{"formula": "rhombohedral WS₂", "case": "free-standing 2D crystal, layer number N = 1", "xc": "PBE+D3(BJ)", "energy of formation [eV/atom]": -0.85}
{"formula": "Ni3Cu", "sg": "I4/mmm", "xc": "SevenNet-l3i5 (machine-learned potential)", "energy of formation [eV/atom]": 0.03}
{"formula": "Ge₂Sc₂S₅", "sg": "P3̄m1", "case": "free-standing 2D crystal, layer number N = 1", "xc": "PET-MAD-S 1.6 (machine-learned potential)", "remark": "doubtful: it includes the strain energy of another functional's geometry", "energy of formation [eV/atom]": -1.27}
{"formula": "Na2Au", "sg": "I4/mcm", "xc": "LDA", "energy of formation [eV/atom]": -0.24}
{"formula": "Na₂LiCu₃Cl₆", "sg": "P31m", "xc": "GGA-PBE", "energy of formation [eV/atom]": -1.09}
{"formula": "ordered Ta₀.₆Nb₀.₄C", "sg": "R3̄m", "xc": "PET-OMAD-S (machine-learned potential)", "energy of formation [eV/atom]": -0.67}
{"formula": "ordered Ta₀.₅Nb₀.₅B", "sg": "Amm2", "xc": "GGA-PBEsol", "energy of formation [eV/atom]": -0.86}
{"formula": "ordered Hf₀.₅Ti₀.₅Si", "sg": "Pmc2₁", "xc": "SevenNet-l3i5 (machine-learned potential)", "energy of formation [eV/atom]": -0.79}
{"formula": "Cu₂Al₃", "sg": "P3̄m1", "xc": "GGA-PBE", "energy of formation [eV/atom]": -0.16}
{"formula": "In₂Ga₂AsN₃", "sg": "Pm", "xc": "GGA-PBEsol", "energy of formation [eV/atom]": -0.04}
{"formula": "CuAl₂S₄", "sg": "R3m", "case": "free-standing 2D crystal, layer number N = 1", "xc": "MACE-MPA-0 (machine-learned potential)", "remark": "doubtful: it includes the strain energy of another functional's geometry", "energy of formation [eV/atom]": -0.76}
{"formula": "ZrSn₃S₈", "sg": "P2/m", "xc": "LAK", "remark": "doubtful: it includes the strain energy of another functional's geometry", "energy of formation [eV/atom]": -0.80}
{"formula": "MgGeO₃", "sg": "C2/m", "xc": "GGA-PBE", "energy of formation [eV/atom]": -1.94, "experiment": "MgGeO3 (phase not stated): formation enthalpy = -1208.3 kJ/mol (298 K)"}
{"formula": "ScGa", "sg": "Pm3̄m", "xc": "PET-MAD-S 1.6 (machine-learned potential)", "energy of formation [eV/atom]": -0.62}
{"formula": "Hf₂ZrS₂Se₂Te₂", "sg": "C2", "xc": "r²SCAN+rVV10", "remark": "doubtful: it includes the strain energy of another functional's geometry", "energy of formation [eV/atom]": -1.47}
{"formula": "In₂AlP₂Sb", "sg": "Imm2", "xc": "GGA-PBEsol", "energy of formation [eV/atom]": -0.19}
{"formula": "MgI₂O₆", "sg": "P3", "xc": "revTPSS", "remark": "doubtful: it includes the strain energy of another functional's geometry", "energy of formation [eV/atom]": -0.91}
{"formula": "orthorhombic tridymite (SiO₂)", "sg": "C222₁", "xc": "MACE-MPA-0+D3(BJ) (machine-learned potential)", "energy of formation [eV/atom]": -2.99, "experiment": "SiO2 (alpha quartz, P3121): formation enthalpy = -910.94 kJ/mol"}
{"formula": "ordered Mg₀.₅Cd₀.₅GeP₂", "sg": "I4̄", "xc": "GGA-PBEsol", "energy of formation [eV/atom]": -0.19}
{"formula": "B33 NiTi", "xc": "GGA-PBE", "remark": "doubtful: it includes the strain energy of another functional's geometry", "energy of formation [eV/atom]": -0.36, "experiment": "NiTi (phase not stated): formation enthalpy = -66.53 kJ/mol (298 K)"}
{"formula": "Hg₂ZnTe₃", "sg": "Imm2", "xc": "r²SCAN", "energy of formation [eV/atom]": -0.31}
{"formula": "YSc₂InN₄", "sg": "I4̄m2", "xc": "GGA-PBEsol", "energy of formation [eV/atom]": -1.42}
{"formula": "Nb₃V₃As₂", "sg": "R32", "xc": "GGA-PBEsol", "energy of formation [eV/atom]": -0.42}
{"formula": "Sc₂AsPO₈", "sg": "I4̄m2", "xc": "GGA-PBEsol", "energy of formation [eV/atom]": -2.67}
{"formula": "ordered ZrSi₀.₅Ge₀.₅O₄", "sg": "Pmmm", "xc": "GGA-PBEsol", "energy of formation [eV/atom]": -2.69}
{"formula": "W₄Ag", "sg": "Fmmm", "xc": "GGA-PBE", "energy of formation [eV/atom]": 0.26}
{"formula": "HfSeTe", "sg": "P3m1", "case": "free-standing 2D crystal, layer number N = 1", "xc": "MACE-MPA-0 (machine-learned potential)", "remark": "doubtful: it includes the strain energy of another functional's geometry", "energy of formation [eV/atom]": -1.10}
{"formula": "low-temperature Li₃AsO₄", "xc": "GGA-PBEsol", "energy of formation [eV/atom]": -1.99, "experiment": "formation enthalpy = -1623.4 kJ/mol (orthorhombic, 298 K)"}
{"formula": "Na3Y3Se2S4", "sg": "P-1", "xc": "r²SCAN", "energy of formation [eV/atom]": -2.11}
{"formula": "B20 CoSi", "xc": "RPBE", "remark": "doubtful: it includes the strain energy of another functional's geometry", "energy of formation [eV/atom]": -0.56, "experiment": "formation enthalpy = -0.5203 eV/atom (298 K)"}
{"formula": "ordered Hf₀.₅Zr₀.₅N", "sg": "P3̄m1", "xc": "SevenNet-0 (machine-learned potential)", "energy of formation [eV/atom]": -1.75}
{"formula": "GaAlO₃", "sg": "Cm", "xc": "GGA-PBE", "energy of formation [eV/atom]": -2.41}